First-principles data

Within r2SCAN+rVV10, the etch step *NH2 + *NH → *N + NH3(g) (NH3 forming from NH2 and a neighbouring NH; once the site has reacted with 3 HCl) on bare β-Mo2N(001) (1.44 nm² cell) (remark: not checked against measurements; other bonds change too; r2SCAN+rVV10's magnetism here may be an artefact; the initial surface may have a lower form; the surface is metastable, as it has a lower form) is found to have a reaction energy (to the separated products, at the best site found) of 1.65 eV.
The etch step H(g) → H (on the site's neighbour Si), with the surface's Si-Si parted (the first reaction of H• near the Ge-Si back bond of (*Ge)(*Si)(*SiF)GeF) on F-terminated Si₀.₅Ge₀.₅(100)-(2×1) with one F per dimer atom (near the site: one Si that starts bonded to Si at 2.34, Si at 2.37, Si at 2.37 and Ge at 2.40 Å, 1.22 nm² cell) was studied in r2SCAN+rVV10 (remark: not checked against measurements; one random arrangement of the alloy), where its reaction energy (from the separated reactants to the product) equals -1.06 eV.